rhombohedral Fe$_3$Pt in R$\bar{3}$m, no. 166 was studied in r²SCAN, where its net magnetization equals 2.04 T and its spin polarization at the Fermi level equals -45 %. As measured, Fe3Pt (Cu3Au (L1_2) type, ordered, Pm-3m) has a saturation moment per atom of 2.2 μB (extrapolated to 0 K, magnetization).
Within r2SCAN+rVV10, orthorhombic C$_6$H$_4$F$_3$N in P2$_1$2$_1$2$_1$, no. 19 is found to have a hull distance of 311 meV/atom, an energy of cohesion of 4.99 eV/atom and a density of 1.75 g/cm3.
Ta4V2Au3C3 in C2/c was studied in r²SCAN, where its DOS at the Fermi level (SOC included) equals 0.60 per eV per atom.
Within r²SCAN, monoclinic NaTlRaO$_3$ in C2/c, no. 15 is found to have a hull distance of 0.0 meV/atom, an energy of cohesion of 3.87 eV/atom, a density of 8.18 g/cm3 and an E$_{form}$ (SOC) of -1.668 eV/atom.
Within r²SCAN, tetragonal Hf$_2$Ta$_2$Pd in I4/mmm, no. 139 is found to have a B$_0$ of 163 GPa.
Hf2PdPt3 in Pmc21 was studied in r²SCAN, where its electron occupation of the 5d subshell per hafnium atom equals 2.9, its Hf 5d-band center vs. E$_F$ (occupied states) equals -3.78 eV, its electron occupation of the 4d subshell per palladium atom equals 9.2, its Pd 4d-band center vs. E$_F$ (occupied states) equals -3.85 eV, its electron occupation of the 5d subshell per platinum atom equals 8.9 and its Pt 5d-band center vs. E$_F$ (occupied states) equals -4.17 eV.
monoclinic Ba$_3$Pt$_2$Sb$_4$ in C2/m, no. 12 was studied in r2SCAN+rVV10, where its DOS at the Fermi level (SOC included) equals 0.26 per eV per atom.
orthorhombic Y$_3$Co$_2$Sn$_7$ in Cmmm, no. 65 was studied in r²SCAN, where its Y-4d N(E$_F$) per eV per Y atom equals 0.59, its Co-3d N(E$_F$) per eV per Co atom equals 0.99, its Sn-5s N(E$_F$) per eV per Sn atom equals 0.064 and its Sn-5p N(E$_F$) per eV per Sn atom equals 0.28.
Within r²SCAN, hexagonal Ru$_3$Ir in P6$_3$/mmc, no. 194 is found to have a L* of 87, a color coordinate a* of -3, a b* value of -3 and a CIE 1976 a,b chroma of 4.
triclinic C$_8$H$_{14}$O$_4$ in P1, no. 1 was studied in r2SCAN+rVV10 shifted to the HSE06 gap, where its refractive index at 589 nm at 24° to the c axis equals 1.55, its refractive index at 589 nm for light polarized at 51° to b equals 1.58 and its refractive index at 589 nm for light polarized at 24° to a equals 1.62.
Within r²SCAN, BaNiScS3 in P-1 is found to have a shear modulus of 36.7 GPa, a Young's modulus of elasticity of 91.9 GPa, a Poisson's ratio (μ) of 0.25, a density of 4.22 g/cm3, an incompressibility K of 61.3 GPa and a universal elastic anisotropy index of 0.35.
Within r2SCAN+rVV10, C8H11NO3S2 in P-1 is found to have a B$_0$ of 11 GPa.